Calculated properties

[r2SCAN+D3(BJ)] V2Se3 in C2/m, -1.6% uniaxial strain along [010]: calculated Eg = 0.0 eV
[r2SCAN] monoclinic In2BiSb in P2_1/m, no. 11, +1.5% (100) biaxial strain, out-of-plane dimension fixed (remark: doubtful: it relaxed to a cell whose proportions differ from the given one's by over 8%): density of states N(E) averaged over approximately EF ± 0.2 eV = 0.313 states/eV per atom, E_strained − E_unstrained = 3.564 meV/atom, average of the two in-plane principal stresses (tension taken as positive) = 1.110 GPa
[MS0] trigonal TaTi4S7Se3 in P3m1, no. 156, constrained to the TaSn4S7Se3 lattice: density of states N(E) averaged over approximately EF ± 0.4 eV = 0.446 states/eV per atom
[r2SCAN] rhombohedral MgZrO3 in R-3, no. 148: calculated Eg = 5.1 eV
[PBEsol+DMFT] monoclinic VTiNbS6 in Cm, no. 8: largest paramagnetic-state d-shell local moment at long times = 0.753 μ_B, instantaneous d-shell moment (maximum over sites) = 1.877 μ_B, quasiparticle mass enhancement = 1.470
[r2SCAN+D3(BJ)] monoclinic C24H16S2 in P2_1/c, no. 14, under an applied pressure of 1.5 GPa: hole effective mass (harmonic mean over directions) = 2.336 m₀
[PBEsol] orthorhombic Ga4GeO4 in Cmc2_1, no. 36: cell volume per atom = 17 A^3/atom
[HSE06] cubic CuIr7 in Fm-3m, no. 225: density of states N(E) averaged over approximately EF ± 0.2 eV = 0.700 states/eV per atom